SrAg2In5, (010) film, about 12 Å thick (on the ordered crystal's own axes) | HSE06 hybrid DFT | DOS within ~0.2 eV of EF 0.325 states/eV per atom
Ti4Al3(0001) surface (No. 176), 6.7 Å film | DFT (PBEsol) | DOS within ~0.2 eV of EF 1.228 states/eV per atom
Ta3Mo5(100) surface (No. 107), 11.2 Å film | r2SCAN meta-GGA | DOS within ~0.2 eV of EF 0.677 states/eV per atom
Hf3TaSe8 (P2/m), sheet, 2 layers | r²SCAN+SOC | DOS within ~0.2 eV of EF 0.296 states/eV per atom
Mg4IrCu(110) surface (No. 123), 9.1 Å film | r2SCAN meta-GGA | DOS within ~0.2 eV of EF 0.446 states/eV per atom
NiHfAs2, thin (100)-oriented layer, about 10 Å thick (on the ordered crystal's own axes), with P for the outermost As | HSE06 hybrid DFT | DOS within ~0.2 eV of EF 0.423 states/eV per atom
ordered SrNi2Ge0.5Si0.5(10-10) surface (No. 164), 7.0 Å film | HISS | DOS within ~0.2 eV of EF 0.387 states/eV per atom
Sc5RuAu4 (P4/mmm), (101) surface, 12.9 Å film | SG4 (remark: doubtful) | DOS within ~0.2 eV of EF 0.806 states/eV per atom